We ran r2SCAN+U+rVV10 on the (103) facet of monoclinic CrVO$_5$ (P2$_1$/m, #11) and found that its specific surface energy is 0.53 J/m2.
We ran r2SCAN meta-GGA on the (11-2) surface of Ba2Pd3PtTl2In2 (Pm) and found that its specific surface energy is 0.69 J/m2.
When the (0001) facet of hexagonal Ti$_5$Ta$_3$Al$_2$B$_8$C$_2$ (P6$_3$/mmc, #194) is calculated with r2SCAN meta-GGA, the specific surface energy is 2.44 J/m2.
We ran r2SCAN meta-GGA on the (201) facet of tetragonal V$_5$NiRh$_2$ (P$\bar{4}$m2, #115) and found that its specific surface energy is 2.66 J/m2.
We ran r2SCAN meta-GGA on the (11$\bar{2}$1) facet of hexagonal La$_5$Sn$_3$C (P6$_3$/mcm, #193) and found that its specific surface energy is 0.80 J/m2.
When the (001) facet of tetragonal Ga$_2$Zr$_7$N$_7$ (P4/nmm, #129) is calculated with r2SCAN meta-GGA, the specific surface energy is 0.78 J/m2.
We ran r2SCAN+rVV10 on the (102) surface of SO2F2 (Fmm2) and found that its specific surface energy is 0.17 J/m2.
We ran r2SCAN meta-GGA on the (11-22) surface of Zr4W3Mo3Si2 (P-6m2) and found that its specific surface energy is 2.54 J/m2.
When the (112) facet of tetragonal TlSe$_2$ (I4/mcm, #140) is calculated with r2SCAN meta-GGA, the specific surface energy is 0.14 J/m2.
We ran r2SCAN meta-GGA on the (11-20) surface of La8YGa7O24 (R-3) and found that its specific surface energy is 1.16 J/m2.
We ran r2SCAN+rVV10 on the (111) facet of alpha-AgSbS$_2$ (C2/c, #15) and found that its specific surface energy is 0.44 J/m2.
When the (103) facet of tetragonal Ba$_3$PtO$_4$ (I4/mmm, #139) is calculated with r2SCAN meta-GGA (remark: may be polar), the specific surface energy is 0.83 J/m2.
When the (20$\bar{2}$3) facet of hexagonal LaOsSiH$_2$ (P6$_3$/mmc, #194) is calculated with DFT (PBEsol), the specific surface energy is 1.37 J/m2.
When the (0001) facet of hexagonal V$_2$Mo$_4$N$_7$ (P6$_3$/mcm, #193) is calculated with r2SCAN meta-GGA, the specific surface energy is 3.89 J/m2.
We ran r2SCAN meta-GGA on the (212) facet of tetragonal FeGe (P4/mmm, #123) (remark: perhaps lowered by a distortion) and found that its specific surface energy is 0.32 J/m2.
We ran r2SCAN+U+rVV10 on the (211) facet of tetragonal BiCu$_2$O$_4$ (I4$_1$/a, #88) and found that its specific surface energy is 1.07 J/m2.
When the (121) facet of orthorhombic Ta$_2$C (Pbcn, #60) is calculated with r2SCAN meta-GGA, the specific surface energy is 3.11 J/m2.
When the (10$\bar{1}$2) facet of hexagonal Mo$_2$Tc$_2$C$_3$ (P$\bar{6}$m2, #187) is calculated with r2SCAN meta-GGA, the specific surface energy is 3.36 J/m2.
When the (110) facet of full-Heusler Fe$_2$TaAl (spin polarization neglected) is calculated with r2SCAN meta-GGA, the specific surface energy is 3.23 J/m2.
We ran r2SCAN meta-GGA on the (010) facet of orthorhombic NaLaTi$_2$O$_6$ (Cmcm, #63) and found that its specific surface energy is 1.11 J/m2.
When the (10-11) surface of VWMnFe3Al2 (R3m) (no spin) is calculated with r2SCAN meta-GGA, the specific surface energy is 3.73 J/m2.
When the (110) surface of Zn8Be23GeTe32 (P-42m) is calculated with r2SCAN meta-GGA, the specific surface energy is 0.33 J/m2.
We ran r2SCAN+rVV10 on the (010) facet of monoclinic In$_3$AsTe$_3$ (Cm, #8) and found that its specific surface energy is 0.49 J/m2.
When the (010) facet of orthorhombic Ta$_5$CN$_4$ (Amm2, #38) is calculated with r2SCAN meta-GGA, the specific surface energy is 3.07 J/m2.